Calculated properties

* amorphous SiO2 (1.4 free OH per nm²), ligand transfer O* + COCl2 → O-COCl* + Cl*, which hands Cl to a top Si atom (originally bonded to 4 O), A = 1.45 nm² per surface cell: transition-state theory on RPBE//r²SCAN+rVV10 (remark: not checked against measurements; one patch of a glass that a learned potential made; the site is in a strained three-membered ring; the surface is metastable, as it has a lower form) log10 of the rate of crossing the barrier in s⁻¹ (from the gas at 1 Torr, per free site, 150 °C) -23.3, log10 of the rate of crossing the barrier in s⁻¹ (from the gas at 1 Torr, per free site, 250 °C) -18.8, log10 of the rate of crossing the barrier in s⁻¹ (from the gas at 1 Torr, per free site, 350 °C) -15.6